Simulation summary

[B3LYP-D4/C-PCM with no outer waters] [Mn(C3H4N2)(OH)(H2O)4]+ in water, distorted octahedral, sextet, ligand bound by 1 ring N, protonated at ring N; ligand, in any protonation state: imidazole: bond length from Mn to the ligand's ring N = 2.171 Å, bond length from Mn to hydroxide = 2.046 Å, shortest bond length from Mn to water = 2.237 Å, longest bond length from Mn to water = 2.561 Å